Calculated properties

crystal & system & theory & remark & orders of magnitude by which uptake on Cu(111) is faster than on SiO$_2$ at 150 °C & orders of magnitude by which uptake on Cu(111) is faster than on SiO$_2$ at 250 °C & orders of magnitude by which uptake on Cu(111) is faster than on SiO$_2$ at 350 °C \\
\hline
clean Cu(111) vs. amorphous SiO$_2$ with 4.1 OH/nm² & initial uptake of bis(cyclopentadienyl)cobalt after the inhibitor bis(dimethylamino)dimethylsilane (100 Pa; a layer with a one-molecule gap in each cell wherever it stays), precursor pressure of 10 Pa & transition-state theory on optB88-vdW//r2SCAN+rVV10 (no better than guessing on published processes) & r2SCAN+rVV10 missed its lab check on sticking probabilities; first steps on ideal surfaces, not a film's selectivity; one patch of a glass that a learned potential made; the slab has a lower form; this approach missed its lab check on selectivity; uptake on Cu(111) may be too high; uptake on SiO2 is rough & 4.1 & 3.3 & 2.7 \\